Calculated properties

Q: What does rev-vdW-DF2 give for SeOF2 as a crystalline solid (molecular crystal, space group Pca21, 4 formula units per primitive cell) (remark: the crystal's bond lengths may be wrong, to judge by measurements)?
A: The average Se–O bond length is 1.645 Å, the average Se–F bond length is 1.783 Å, the shortest Se···O contact between neighbouring molecules is 2.59 Å, the shortest Se···F contact between neighbouring molecules is 2.89 Å and the shortest intermolecular F···F distance is 2.85 Å.